MgRuGe (#107) by r²SCAN -> bare plasma frequency ω<sub>pl</sub> 1.53 eV, root-mean-square Fermi velocity 3.53 ×10⁵ m/s, electrical resistivity times electron MFP 91.0 ×10⁻¹⁶ Ω m², ħω_p,min 1.39 eV, max. plasma freq. 1.77 eV, electrical resistivity times electron mean free path (ρ·λ) for transport along the best axis 77.6 ×10⁻¹⁶ Ω m²
La8In2Al (C2/m) by r²SCAN -> bare plasma frequency ω<sub>pl</sub> 2.06 eV, root-mean-square Fermi velocity 2.35 ×10⁵ m/s, electrical resistivity times electron MFP 29.4 ×10⁻¹⁶ Ω m², ħω_p,min 1.90 eV, max. plasma freq. 2.32 eV, electrical resistivity times electron mean free path (ρ·λ) for transport along the best axis 24.6 ×10⁻¹⁶ Ω m²